DFT results

| compound | symmetry | functional | volume per atom [Å^3/atom] |
|---|---|---|---|
| trigonal AgAl₆Cu₂Ni | P3m1 | PET-OMat-S (machine-learned potential) | 15.3 |
| Cs4RbKP2 | P-6m2 | HSE | 43.4 |